{"compound": "bare Mo(110) substrate", "system": "ordered monolayer of the sulfonic acid C4H10O3S (R-SO3H → RSO3* + ½ H2, R = butyl), molecules packed at 4.09 per nm², 2 to a cell", "method": "r2SCAN+rVV10 on rev-vdW-DF2 geometries", "remark": "this kind of calculation missed its lab check; such changes were mostly too negative", "work function change upon coating [eV]": -3.04}
{"compound": "amorphous InGaZnO₄ with a surface OH concentration of 6.9 per nm²", "system": "reaction O-W(NtBu)2(NMe2)* + H2O → O-W(NtBu)2(OH)* + HNMe2 (co-reactant's ligand exchange; following O-H* + W(NtBu)2(NMe2)2 → O-W(NtBu)2(NMe2)* + HNMe2; the grafted W is bonded to one O and one OH of the surface), 1.16 nm² surface cell", "method": "transition-state theory on RPBE//r2SCAN+rVV10", "remark": "r2SCAN+rVV10 missed its lab check on barriers; a higher saddle may lie on the way; one patch of a glass that a learned potential made", "log10(k/s⁻¹) from the adsorbed state at 400 °C": 2.6}
{"compound": "gaseous AlCl(OH2)", "system": "name: aquachloroaluminium", "method": "ωB97X-D3(BJ)", "q_Hirshfeld(Al) [e]": 0.15, "q_Hirshfeld(Cl) [e]": -0.30, "Hirshfeld charge on the aqua ligand [e]": 0.15}
{"compound": "wurtzite AlN with La on 25% of the cation sites, with the dopants confined to every second basal plane", "system": "stress-free, Al36La12N48 cell, single domain", "method": "DFT (r2SCAN)", "remark": "the same calculation in r2SCAN+rVV10 missed its lab check", "d33 [pm/V]": 3.6, "d31 [pm/V]": -2.0, "d15 [pm/V]": -20.8, "d33,f of a substrate-clamped film along the c axis [pm/V]": 2.18}